polar orthorhombic (Pca21) Hf0.5Zr0.5O2 with Y on 12.5% of the cation sites and compensating vacancies on 3.12% of the O sites, stress-free, one quasi-random Hf14Zr14Y4O62 cell, single domain, axis 1 the long one and 3 along the polarization as counted from fluorite / r2SCAN+rVV10 (remark: not checked against measurements) / elastic modulus C44: 74 GPa / elastic modulus C55: 63 GPa / elastic modulus C66: 99 GPa